* trigonal CuSbSn (P3m1, No. 156), neutral antimony vacancy (V$_{Sb}$), periodic cell with 27 atoms: DFT-PBEsol density of states within about 0.4 eV of the Fermi level 0.451 states/eV per atom
* tetragonal La$_{2}$MgNi$_{4}$Sb$_{3}$ (P-4m2, No. 115), neutral magnesium antisite on the antimony site (Mg$_{Sb}$) (5-fold site), relative to the pure elements, supercell of 30 atoms: TM (remark: doubtful: it includes the strain energy of another functional's geometry) formation energy 2.47 eV
* (100) tetragonal AlInSr$_{6}$ surface (I4/mmm, No. 139), thickness t = 11.4 Å: DFT (LDA) work function 1.74 eV
* hexagonal Al$_{5}$Co$_{2}$ (P6$_{3}$/mmc, No. 194), vanadium incorporated on the aluminum sublattice (next to 6 Al and 6 Co), on 1 of 20 sublattice sites: DFT (LDA) density of states within about 0.4 eV of the Fermi level 0.359 states/eV per atom
* (10-10) trigonal Mn$_{2}$O$_{6}$Ti surface (P-31m, No. 162), thickness t = 8.3 Å: PET-OMat-S (machine-learned potential) (remark: not the ground state) surface energy 1.57 J/m²
* tetragonal Pt$_{4}$RhTa$_{5}$ (P4/mmm, No. 123): MACE-MPA-0 (machine-learned potential) elastic constant C44 124.8 GPa, Poisson's ratio (Hill average) 0.327, longitudinal speed of sound in a polycrystal 4.661 km/s, transverse speed of sound in a polycrystal 2.361 km/s, elastic Debye temperature 310.8 K
* trigonal S$_{3}$Zr$_{2}$ (P-31c, No. 163), tantalum incorporated on the zirconium sublattice (Ta$_{Zr}$) (site 2 of 3), on 1 of 16 sublattice sites: DFT-PBEsol substitution energy 1.76 eV
* tetragonal AlAu$_{5}$Zn$_{4}$ (P4/mmm, No. 123): DFT-r2SCAN (remark: doubtful) density of states within about 0.4 eV of the Fermi level 0.212 states/eV per atom
* orthorhombic MoN$_{6}$Zr$_{3}$ (Cmc2$_{1}$, No. 36): DFT-r2SCAN mean electron effective mass 0.97 electron masses
* Zr3MoC2N2 (Cm), (010) surface, 6.4 Å film: r2SCAN+SOC (remark: doubtful: it includes the strain energy of another functional's geometry) surface energy 2.75 J/m²
* LaAl2SnSi (Cmcm): DFT-HSE06 calculated band gap 0.00 eV
* orthorhombic Ba$_{2}$NaO$_{12}$Sr$_{2}$Ta$_{3}$ (Fmmm, No. 69): MACE-MPA-0 (machine-learned potential) volume 14.3 Å³ per atom
* ZrCu4Al8 (Immm): DFT-HSE06 density of states within about 0.4 eV of the Fermi level 0.275 states/eV per atom
* orthorhombic B$_{3}$NTi$_{3}$ (Cmcm, No. 63): DFT-r2SCAN volume 9.4 Å³ per atom
* tetragonal CoIn$_{5}$Sc (P4/mmm, No. 123), neutral scandium antisite on the cobalt site (Sc$_{Co}$), relative to the pure elements, supercell of 28 atoms: DFT-r2SCAN formation energy 0.84 eV
* monoclinic AsP$_{5}$ (Cm, No. 8), two-dimensional structure, 2 ML: HSE06+D3 mean distance to the nearest neighbour 2.238 Å, height between the outermost atoms 8.372 Å, mean spacing of the layers 5.349 Å
* MoCoNi2 (Cmcm), (001) surface, 8.3 Å film: DFT-r2SCAN density of states within about 0.2 eV of the Fermi level 0.829 states/eV per atom
* (11-20) rhombohedral Co$_{2}$NiRu surface (R3m, No. 160), thickness t = 3.8 Å: DFT-r2SCAN (remark: doubtful) surface energy 2.49 J/m²
* orthorhombic AsHfSc (Pmm2, No. 25): DFT-PBEsol volume 18.8 Å³ per atom
* orthorhombic Ag$_{7}$Au$_{2}$Sn$_{3}$ (Amm2, No. 38), aluminum incorporated on the tin sublattice (Al$_{Sn}$) (next to 6 Ag and 6 Sn), on 1 of 9 sublattice sites: DFT-r2SCAN substitution energy -0.37 eV
* cubic SZn, rhodium incorporated on the zinc sublattice (Rh$_{Zn}$), 6.25% Rh substitution: DFT-r2SCAN net spin moment of the cell 3 μB, largest spin moment on one atom 1.730 μB
* hexagonal Cr$_{3}$Nb$_{2}$Si (P6$_{3}$/mmc, No. 194): DFT-PBEsol elastic constant C33 431.0 GPa, elastic constant C44 122.9 GPa, Poisson's ratio (Hill average) 0.281
* (110) orthorhombic AuCsSe$_{3}$U surface (Cmcm, No. 63), thickness t = 8.0 Å: r2SCAN+SOC net magnetic moment 0.32 μB per atom
* (010) orthorhombic PtSiY$_{2}$ surface (Amm2, No. 38), thickness t = 7.9 Å: DFT-r2SCAN work function 3.34 eV
* L10 NiFe (P4/mmm), Ir substituting for Fe, 1 in 16: DFT-PBEsol density of states within about 0.4 eV of the Fermi level 0.854 states/eV per atom, spin polarisation near the Fermi level -19.83 %, net spin moment of the cell 48.49 μB, largest spin moment on one atom 2.666 μB
* hexagonal CrGaMg$_{14}$ (P-6m2, No. 187), neutral gallium interstitial (Ga$_{i}$), periodic cell with 32 atoms: DFT-HSE06 density of states within about 0.4 eV of the Fermi level 0.315 states/eV per atom, spin polarisation near the Fermi level -5.10 %
* (001) tetragonal Ag$_{4}$Au$_{4}$Pt surface (I4/mmm, No. 139), thickness t = 4.1 Å: PET-OMAD-S (machine-learned potential) surface energy 1.27 J/m²
* rhombohedral ORb$_{2}$ (R-3m, No. 166): DFT-HSE06 calculated band gap 1.24 eV
* orthorhombic FeLiO$_{4}$P (Cmcm, No. 63), chromium incorporated on the iron sublattice (Cr$_{Fe}$), on 1 of 4 sublattice sites: HISS calculated gap between filled and empty levels 4.404 eV, net spin moment of the cell 16 μB, largest spin moment on one atom 3.606 μB
* hexagonal AlHfZr (P6$_{3}$/mmc, No. 194): DFT-PBEsol formation energy -0.32 eV per atom
* ferroelectric LiO$_{3}$Ta (R3c, No. 161): DFT-PBEsol lattice constant a 5.144 Å, lattice constant c 13.78 Å, density 7.442 g/cm³, mean distance to the nearest neighbour 1.945 Å, mean distance from Li to its 6 nearest neighbours 2.161 Å [observed: a = 5.154, c = 13.781 Å (298 K, melt Ta/Li ratio 0.95), density = 7.46 g/cm³ (trigonal (3m), single crystal)]
* (10-10) hexagonal GeMg$_{2}$ surface (P-62m, No. 189), thickness t = 18.5 Å: rVV10 work function 3.82 eV